DFT results

PBEsol gives ordered Y<sub>2</sub>S<sub>2.5</sub>Te<sub>0.5</sub> (space group C2/m) a volume of 27 A^3/atom.